Simulation summary

Calculations on an O atom (neighbours Ga at 1.94 Å (which has 3 O), Zn at 1.95 Å (4 O), In at 2.04 Å (5 O); 2.61 Å from the defect) at an O vacancy holding one H (charge -1; as H on metal; the missing O was bonded to 2 Ga and 1 Zn; nearest metals Ga at 1.4 Å, Ga at 1.4 Å, Zn at 1.9 Å, Ga at 3.8 Å and In at 3.8 Å) in InGaZnO4 in a low-density amorphous state at 5.24 g/cm³ with HSE06 ΔSCF on r2SCAN geometries (remark: not checked against measurements; a learned potential made the glass; metals trap two of the electrons, and in HSE06 such forms are almost never as stable as charge +1; without the cell's charged background, about 0.2 eV higher per unit of positive charge) yield an O 1s core-level shift (CLS) from the mean O binding energy in the pristine film of -0.50 eV.

With HSE06 ΔSCF on r2SCAN geometries, we obtain for an O atom (neighbours Ga at 1.80 Å (which has 4 O), Ga at 1.82 Å (5 O), Ga at 2.26 Å (5 O); 2.73 Å from the defect) at interstitial H (charge -1; as H on metal; nearest metals Ga at 1.7 Å, Ga at 2.0 Å, Ga at 2.2 Å, Ga at 2.7 Å and Ga at 2.9 Å) in amorphous oxide of Ga and Zn in the atomic ratio 5:1 (remark: not checked against measurements; a learned potential made the glass; usually not the lowest form at this charge; without the cell's charged background, about 0.2 eV higher per unit of positive charge) an O 1s core-level shift (CLS) from the mean O binding energy in the pristine film of -0.55 eV.

Calculations on an O atom (in C10H10Co2O4; bonded to C; O-C 1.18 Å; one of 2 alike) of reacted dicobalt hexacarbonyl tert-butylacetylene (split into C10H10Co2O4 (on Ir), CO (on Ir and O) and CO2 (with O from the slab, with no bond to the surface)) on Ir(111), with a quarter layer of O in fcc hollows (2×2) (coverage 0.98 per nm²) with RPBE ΔSCF on r2SCAN+rVV10 geometries (remark: not checked against measurements; other products may be lower) yield a core-level O 1s binding-energy shift (relative to O bonded to C in gaseous CCTBA, after adding the adsorbate-free surface's work function) of -3.32 eV.

With r2SCAN ΔSCF on r2SCAN+rVV10 geometries, we obtain for an O atom (in MoO2; bonded to Mo; one of 2 alike) of the adsorbed product of the step O-H* + O-MoO2Cl* → (O)2MoO2* + HCl (earlier: MoO2Cl2 binds at O-H and loses Cl as HCl) on dimerized Si(100) (2×1) fully covered by OH/H pairs, one per dimer, with the OH groups in line along one side of the row (coverage = 0.85/nm2) (remark: not checked against measurements; the product may have lower forms; less sure, as electrons probably drifted into a level that the hole pulls down) an O 1s CLS vs. Mo-bonded O in gas-phase MoO2Cl2 of -3.24 eV and an O 1s final-state shift (screening part only) vs. Mo-bonded O in MoO2Cl2(g) of -1.82 eV.